compound, case, functional, remark, result
the reaction RuO(tmm)* → RuO* + tmm* on Ru(10-11), tmm: trimethylenemethane, optB88-vdW//rev-vdW-DF2, this method puts whole depositions too far uphill, reaction energy at infinite separation of the adsorbed species 0.09 eV
reaction Mo(cyclo[C(CHCH3)CHCHCHCHCH])(PhEt)* → Mo(PhEt)* + cyclo[C(CHCH3)CHCHCHCHCH]* on Mo(110), PhEt: ethylbenzene, r2SCAN+rVV10//rev-vdW-DF2, this method puts whole depositions too far uphill, reaction energy at infinite separation of the adsorbed species -0.55 eV
OH-terminated amorphous SiO2 (4.1 OH nm⁻²), "reaction [C4H10O3P]* + Ru(PhEt)(Et-chd) → [C4H10O3P]Ru(PhEt)* + Et-chd (Ru(PhEt)(Et-chd) = (1-ethyl-1,4-cyclohexadiene)(ethylbenzene)ruthenium) at a full inhibitor layer of butylphosphonic acid (bound by BuPO3H2 + OH* → PC4H10O3* + H2O; 3.4 per nm²), less one molecule per cell,, in-plane cell area 1.45 nm²", optB88-vdW//r2SCAN+rVV10, not checked against measurements; a spectator ligand has slipped on or left its metal; one patch of a glass that a learned potential made; the separated products may be too high; the slab has a lower form, "reaction energy to the fully separated products, referenced to the separated reactants 2.03 eV"